First-principles data

* amorphous Ge24Sb15Se40Te21: r2SCAN+rVV10 (remark: a learned potential made the glass; this method failed its lab check; its conductivities tend to be low) kAF (T = 600 K) 0.145 W/m·K
* a-(ZnO)₀.₄₇₁(Ga₂O₃)₀.₁₇₆(SnO₂)₀.₃₅₃: r2SCAN+rVV10 (remark: a learned potential made the glass; this method failed its lab check; its conductivities tend to be low) kAF (T = 600 K) 0.913 W/m·K
* a-Si₀.₇₉Al₀.₂₁O₁.₅₄₈N₀.₂₃₁: r2SCAN+rVV10 (remark: a learned potential made the glass; the cells have voids; this method failed its lab check; its conductivities tend to be low) kAF (T = 600 K) 1.19 W/m·K
* Hf0.59Al0.3Ti0.11O1.85 glass: r2SCAN+rVV10 (remark: a learned potential made the glass; this method failed its lab check; its conductivities tend to be low) kAF (T = 600 K) 1.02 W/m·K
* amorphous Si80N20 at 2.373 g/cm³: r2SCAN+rVV10 (remark: a learned potential made the glass; this method failed its lab check; its conductivities tend to be low) kAF (T = 100 K) 0.432 W/m·K, kAF (T = 150 K) 0.587 W/m·K, kAF (T = 200 K) 0.677 W/m·K, kAF (T = 250 K) 0.732 W/m·K, kAF (T = 400 K) 0.806 W/m·K, kAF (T = 500 K) 0.826 W/m·K
* a-Si₁₇B₇₄O₉ (mass density 2.063 g cm⁻³): r2SCAN+rVV10 (remark: a learned potential made the glass; this method failed its lab check; its conductivities tend to be low) kAF (T = 100 K) 0.377 W/m·K, kAF (T = 150 K) 0.570 W/m·K, kAF (T = 200 K) 0.713 W/m·K, kAF (T = 250 K) 0.814 W/m·K, kAF (T = 400 K) 0.980 W/m·K, kAF (T = 500 K) 1.03 W/m·K
* a-(SiO₂)₀.₅₆(MgO)₀.₃₉(TiO₂)₀.₀₅: r2SCAN+rVV10 (remark: a learned potential made the glass; this method failed its lab check; its conductivities tend to be low) kAF (T = 600 K) 1.25 W/m·K
* a-Si₂₉B₃₅N₃₆ (at.%, mass density 2.561 g cm⁻³): r2SCAN+rVV10 (remark: a learned potential made the glass; this method failed its lab check; its conductivities tend to be low) kAF (T = 600 K) 1.42 W/m·K
* a-(TiO₂)₀.₇₇₂(Ta₂O₅)₀.₀₈₇(ZrO₂)₀.₁₄₁: r2SCAN+rVV10 (remark: a learned potential made the glass; this method failed its lab check; its conductivities tend to be low) kAF (T = 100 K) 0.452 W/m·K, kAF (T = 150 K) 0.661 W/m·K, kAF (T = 200 K) 0.815 W/m·K, kAF (T = 250 K) 0.928 W/m·K, kAF (T = 400 K) 1.11 W/m·K, kAF (T = 500 K) 1.17 W/m·K
* a-Ge₄₇Se₅₃: r2SCAN+rVV10 (remark: a learned potential made the glass; this method failed its lab check; its conductivities tend to be low) kAF (T = 100 K) 0.173 W/m·K, kAF (T = 150 K) 0.186 W/m·K, kAF (T = 200 K) 0.192 W/m·K, kAF (T = 250 K) 0.194 W/m·K, kAF (T = 400 K) 0.197 W/m·K, kAF (T = 500 K) 0.198 W/m·K
* a-(HfO₂)₀.₆₂₃(Y₂O₃)₀.₂₂₇(Al₂O₃)₀.₀₇₁(TiO₂)₀.₀₇₈: r2SCAN+rVV10 (remark: a learned potential made the glass; this method failed its lab check; its conductivities tend to be low) kAF (T = 600 K) 0.986 W/m·K
* a-Si₁₆Sb₂₀Se₆₄: r2SCAN+rVV10 (remark: a learned potential made the glass; this method failed its lab check; its conductivities tend to be low) kAF (T = 100 K) 0.127 W/m·K, kAF (T = 150 K) 0.136 W/m·K, kAF (T = 200 K) 0.140 W/m·K, kAF (T = 250 K) 0.142 W/m·K, kAF (T = 400 K) 0.145 W/m·K, kAF (T = 500 K) 0.145 W/m·K